1. hydroxylated α-Al2O3(0001), with 15.3 bridging OH per nm², N atom (in a molecule with no bond to the surface; bonded to 2 N; accepting an H bond from O) of intact adsorbed benzotriazole, coverage 0.73 per nm²: r2SCAN+rVV10 shortest N-N bond distance 1.29 Å, largest bonded N–N distance 1.35 Å, H···acceptor distance of the hydrogen bond accepted from O 2.07 Å, height relative to the topmost heavy atom of the surface before adsorption 2.5 Å